monoclinic CuAg2VS3Se (No. 8) by DFT-PBEsol => hole conductivity effective mass (directional harmonic mean) 0.758 m0, shear modulus (VRH average) 15.48 GPa, isotropic Young's modulus in the Voigt–Reuss–Hill (VRH) scheme 40.34 GPa, ν_VRH 0.303, longitudinal sound velocity vl (polycrystalline) 3.494 km/s
tetragonal Li3CrO8 (No. 121) by PBEsol+SOC (remark: doubtful) => hole conductivity effective mass (directional harmonic mean) 2.510 m0